Computed values

Compound, Space group, System, Theory, Average distance from each atom to its closest neighbor [angstrom], Mean bond length between the C site and its 2 nearest neighbours [angstrom]
CoAgC2, Amm2, on the lattice of CoAgB2, DFT-PBE, 1.836, 1.623